First-principles data

1. NaCaBN2 (Cmcm): DFT-HSE06 volume 13.5 Å^3/atom
2. Ca₃B₂N₈ (Cmmm): DFT-PBE volume 16.9 Å^3/atom
3. SrV₄O₁₀ (C2/m): r²SCAN+U largest local moment 0.67 μ_B, magnetic polarization J 0.00 T, ferromagnetic stabilization energy relative to the lowest competing magnetic order -4 meV per magnetic atom
4. BaCdO₂ (Pnma): DFT-PBE magnetic moment per atom 0.00 μB per atom
5. KSbB₂O₆ (Cc): PBEsol, quasi-harmonic to first order direction-averaged linear CTE at room temperature from PBEsol 13.3 ×10⁻⁶ K⁻¹, PBEsol mean coefficient of linear thermal expansion (CLTE) between 300 and 1000 K 15.0 ×10⁻⁶ K⁻¹, GGA-PBEsol mean Grüneisen coefficient at room temperature 0.97, PBEsol thermal pressure coefficient at room temperature 2.09 MPa/K
6. LiZn₂InSe₄ (I4̄2m): G0W0 from r²SCAN theoretical E_g,dir − E_g (G0W0, no excitonic effects) 0.00 eV
7. Cs₂TlNiO₄ (Aem2): r²SCAN+U magnetic moment per atom 0.00 μB per atom
8. Li₂TeI₆ (P3̄1m): DFT-HSE06 theoretical band gap 2.32 eV
9. Fe₂RhIrAl (I4mm): DFT-r2SCAN magnetic moment per atom 1.47 μB per atom
10. MnFeO₃(OH) (Pm): r²SCAN+rVV10 mass density 4.89 g/cm^3, signed distance to the hull of all other phases (positive above) 39 meV atom⁻¹, E_coh 4.86 eV/atom
11. TlBi2O4Br (Amm2): r²SCANh volume 18.3 Å^3/atom
12. YAu (Cmcm): DFT-PBE mass density 9.83 g/cm^3, signed distance to the hull of all other phases (positive above) -83 meV atom⁻¹, E_coh 4.52 eV/atom, D(E_F) 0.75 per eV per atom
13. Mn2CrO6 (P42/mnm): r²SCAN+rVV10 volume 9.2 Å^3/atom
14. KMnO₂ (Cmcm): r²SCAN+rVV10 mass density 3.20 g/cm^3, signed distance to the hull of all other phases (positive above) 54 meV atom⁻¹, E_coh 4.50 eV/atom
15. Cu₄Fe₅O₉ (Pm): r²SCAN+U theoretical band gap 0.76 eV
16. SmPt2In (P63/mmc): DFT-PBE mass density 12.83 g/cm^3, signed distance to the hull of all other phases (positive above) -29 meV atom⁻¹, D(E_F) 0.47 per eV per atom
17. Sc₄CoC₂O (Pmma): DFT-r2SCAN volume 14.0 Å^3/atom
18. cobalt titanate (R3c): a study of an altermagnet's splitting in HSE06 (with r²SCAN+U's k-mesh correction) HSE06 mean altermagnetic band splitting 0.026 eV
19. HoPtSn (P6̄2m): DFT-r2SCAN ΔE_f -1.19 eV/atom
20. LiMgMn₆O₈ (Fm3̄m): DFT-r2SCAN volume 10.2 Å^3/atom
21. Li₂Be₃GeN₄ (P3̄m1): DFT-r2SCAN mass density 3.30 g/cm^3, signed distance to the hull of all other phases (positive above) 6 meV atom⁻¹, E_coh 4.66 eV/atom
22. Zr₂O₃Se (P2₁/m): DFT-r2SCAN volume 14.9 Å^3/atom
23. BiAs₂Te₃I₃ (P31m): r²SCAN+rVV10 magnetic moment per atom 0.00 μB per atom
24. CuMn₂F₆ (P1̄): r²SCAN+U volume 11.7 Å^3/atom